Calculated properties

Q: What does HSE06 on r2SCAN+rVV10 geometries give for monolayer GaSe-type AlSe on a polar monolayer of CuInP2Se6 (√3×√3 on 1×1 cells, rotated by 30°, the polar layer strained to fit, the polar layer's dipole towards GaSe-type AlSe, which lies on its side with the Cu) (remark: not checked against measurements)?
A: The valence band offset (GaSe-type AlSe's edge minus the polar layer's) is -0.107 eV, the valence band edge of GaSe-type AlSe relative to the vacuum below the polar layer is -6.618 eV, the conduction band offset (GaSe-type AlSe's edge minus the polar layer's) is 0.398 eV and the conduction band edge of GaSe-type AlSe relative to the vacuum below the polar layer is -4.090 eV.